DFT results

Within rev-vdW-DF2//r2SCAN+rVV10, the etch step *Ir + *OH + HCl(g) → *Ir-Cl + H2O(g) (HCl turning OH into H2O; once the site has reacted with 1 HCl) on Ir(111), with a quarter layer of O in fcc hollows (2×2) (1.02 nm² cell) (remark: not checked against measurements) is found to have a reaction energy from the separated reactants to the separated products of -0.86 eV, a ΔE_rxn (separated reactants → separated products, most favourable site found) of -1.00 eV and an energy of reaction from the isolated reactants to the adsorbed products, without desorption of -1.77 eV.

cubic In₂LiRu (#225) ((111) top surface, current in that plane and perpendicular to [10-1], single crystal with fully diffuse surfaces) was studied in r2SCAN + a Boltzmann size-effect model (remark: not checked against measurements; its bulk resistivity comes from a calculation that missed its lab check), where its 295 K resistivity of a 5 nm-thick film equals 19.9 uOhm cm, its 295 K resistivity of a 10 nm-thick film equals 15.7 uOhm cm and its 295 K resistivity of a 20 nm-thick film equals 13.4 uOhm cm.

Within HSE06, Pca2₁ HfO₂ with Si on 6.25% of cation sites, the dopants filling neighbouring cation planes one after another along b (stress-free, Hf30Si2O64 cell, single domain, axis 1 the long one and 3 along the polarization as counted from fluorite) (remark: not checked against measurements; the polar phase is strongly distorted; linear only in small strains) is found to have a C44 of 73 GPa, a C55 of 30 GPa and a C66 of 61 GPa.

the 180° domain wall parallel to (101̄0) in Al₀.₉₁₇Mg₀.₀₅₆Ta₀.₀₂₈N (wurtzite, P6_3mc) (the zigzag inversion boundary IDB*, one random arrangement of 216 sites) was studied in r2SCAN on r2SCAN+rVV10 geometries (remark: not checked against measurements), where its domain wall formation energy (DWE) equals 227 mJ/m² and its average domain wall migration barrier per unit area for a one-step advance of a flat wall equals 528 mJ/m².